Calculated properties

Crystal & Symmetry & Theory & E$_{f}$ [eV/atom] & measured \\
\hline
CsN$_{3}$ & P4/mmm, no. 123 & PBEsol & -0.25 & CsN3 (I4/mcm): formation enthalpy = -9.92 kJ/mol \\
D022 MoNi$_{3}$ & - & vdW-DF2 & -0.06 & - \\
BaHfAs$_{2}$O$_{8}$ & P-3, no. 147 & SevenNet-0 (machine-learned potential) & -2.25 & - \\
CuInI$_{4}$ & I-4, no. 82 & PBEsol & -0.58 & - \\